DFT (LDA) gives tetragonal ScKTe2 (P-421m) a m_e* of 0.43 m₀.
DFT-r2SCAN predicts that tetragonal MgHgSiGeAs4 (I-4) has a m_e* of 0.06 m₀.
optB86b-vdW gives rhombohedral Ba2AgSi (R3m) a calculated band gap E_g of 0.0 eV.
DFT-HSE06 gives orthorhombic KNa2H2F (Amm2) a m_e* of 0.70 m₀.
CHGNet 0.3.0 (machine-learned potential) predicts that CoNiCuSn2 (P3m1) (-1% biaxial strain in the (11-20) plane) has a minimum optical phonon frequency ω_min at the Γ point (imaginary modes negative) of 63.46 cm⁻¹.
r2SCAN+rVV10 gives tetragonal ZnPd5Al4 (P4/mmm) a volume of 14 Å³ per atom.
DFT-r2SCAN gives cubic ScZrIr2 (Fm-3m) a volume of 17 Å³ per atom.
DFT-HSE06 predicts that rhombohedral MgCdZn3S5 (R3m) has a calculated band gap E_g of 2.9 eV.